Computed values

| Crystal | Theory | Remark | Substitutional platinum energy relative to the most stable platinum state there [eV] | ΔE(Pt_Ru–V_Ru) vs. the lowest-energy Pt configuration there [eV] |
|---|---|---|---|---|
| Pt diffusion in bulk hcp Ru | PBEsol | the same calculation in r2SCAN missed its lab check | 0.00 | 2.83 |